Simulation summary

Bi2Sr2O7 (Imma), -1.6% [001] uniaxial strain | hybrid DFT (HSE06) | V/N 14.9 A^3/atom
TeSe3O12 (P2) | DFT (PBEsol) | electron effective mass 0.40 m_0
Al4Co2Fe (I4/mmm) | DFT (r2SCAN) (remark: doubtful) | magnetization M 0.03 μ_B/atom
AlGa2ScN4 (Pmm2) | TASK | theoretical minimum direct energy gap 3.921 eV
BaAsF (Cmcm), +2% biaxial strain parallel to (001) | r²SCAN+SOC (remark: doubtful) | N(E) within ~0.2 eV of EF 0.171 states/eV per atom
Zn2CdMgO4 (Amm2) | DFT-LDA | E_f -1.72 eV atom⁻¹
Sn2NiPd (P4/mmm) | DFT (r2SCAN) | N(E) within ~0.2 eV of EF 0.492 states/eV per atom | mean carrier speed at the Fermi energy 6.406 10⁵ m/s | intraband plasma frequency ωp (isotropic average) 6.511 eV | ωp (basal plane) 6.447 eV | intraband plasma frequency ωp (E ∥ c) 6.638 eV | ρ0λ averaged over transport directions 9.809 10⁻¹⁶ Ω m²
AlAuNi2 (P4/mmm), cell parameters taken from Ni2AuGa | rSCAN (remark: doubtful: the average over energy may be far from the value at the Fermi level itself, and can even change the other way) | N(E) within ~0.2 eV of EF 0.324 states/eV per atom
Li4Cs2Br5Cl (I-42m) | DFT (PBEsol) | B0 20 GPa
Zr2HfAs4 (I-42d) | DFT (PBEsol) | N(E) within ~0.4 eV of EF 0.248 states/eV per atom | polycrystalline shear modulus in the Voigt-Reuss-Hill approximation 70.60 GPa | Young's modulus (Voigt–Reuss–Hill average) 178.9 GPa | frequency of the highest optical mode at Γ in the computed cell 232.4 cm^-1 | excess enthalpy over a mechanical mixture of I-43d Hf3As4 and I-43d Zr3As4 -0.653 meV per atom | Hill-averaged Poisson ratio 0.267
VCu (P4/mmm) | MS2 (remark: doubtful: it relaxed to a cell whose proportions differ from the given one's by over 8%) | V/N 12.3 A^3/atom
BiSbNb2O8 (P-1) | N12 (remark: doubtful: it includes the strain energy of another functional's geometry) | E_f -2.14 eV atom⁻¹